Formula & System & Method & Remark & E_seg at the most stable site (reference: most stable site in bulk Ru, negative = bound) [eV] \\
\hline
Sn impurity at the hcp Ru (11-24)[1-100] symmetric tilt GB & 1.55 solute atoms/nm² & RPBE & the same calculation in r2SCAN missed its lab check & -1.08 \\